First-principles data

With r2SCAN+rVV10, we obtain for TiBi2 [I4/mcm] a magnetic moment of 0.00 μB/atom.
Calculations on Co8Al [I4/mmm] with r²SCAN yield a formation energy of -0.07 eV/atom.
Calculations on a (0001)-oriented RbNa4Hf3Ti4Te14 surface [P-3m1] with r²SCAN yield a surface energy of 0.04 J/m2.
With HSE, we obtain for CaMg2P2 [P-3m1] a theoretical band gap of 2.09 eV.
Calculations on a (10-1)-oriented Al2V3O6 surface [C2/m] with r2SCAN+U yield an ionization potential of 2.48 eV.
With r²SCAN, we obtain for a (100)-oriented CsAuSn2 surface [Fd-3m] a work function of 3.01 eV.
Calculations on TaMoO5 [C2/c] with spin-polarised G0W0@HSE06 yield a margin from the conduction edge up to the lowest empty d level by G0W0 from HSE06 of 0.00 eV.
With r2SCAN+rVV10, we obtain for CoGaSe3 [C2/m] a formation energy of -0.42 eV/atom.
Calculations on Zn3Fe2Al4Te12 [I-42m] with HSE06+D3 yield a magnetic moment of 0.00 μB/atom.
Calculations on Ba3GaTiN4 [P-1] with r²SCAN yield a magnetic moment of 0.00 μB/atom.
Calculations on Fe3RhGe4 [R3] with r²SCAN yield a density of 8.69 g/cm³, an energy above competing phases of 140 meV/atom, a cohesive energy of 4.41 eV/atom and a states at Fermi level of 0.41 per eV per atom.
Calculations on Cu3FeRh4O9 [P-6m2] with r2SCAN+U+rVV10 yield a gain of the lowest order found, collinear or not, over the try's own of 25.7 meV per magnetic atom, a gain of a non-collinear order with the crystal held of 25.8 meV per magnetic atom, an angle between the nearest spins that lie on no one line of 120 °, a gain of a non-collinear order over the lowest collinear one of 21.9 meV per magnetic atom, a gain of a non-coplanar order over the lowest flat or collinear one of 0.0 meV per magnetic atom and a magnetisation with spins free to turn of 0.00 T.
Calculations on CoGeS3 [Cc] with r²SCAN yield a formation energy of -0.39 eV/atom.
With r²SCAN, we obtain for ordered Sn0.6Ge0.4 [R-3m] a density of 5.53 g/cm³, an energy above competing phases of 40 meV/atom, a cohesive energy of 3.47 eV/atom and a states at Fermi level of 0.04 per eV per atom.
With r2SCAN+U, we obtain for FeCmO3 [R3c] a largest atomic moment of 6.38 μB, a magnetisation of 0.00 T and a lead of parallel spins over the best other order of -143 meV per magnetic atom.
Calculations on N2Se2SCl [Pbca] with HSE06+D3 yield a formation energy of 0.34 eV/atom.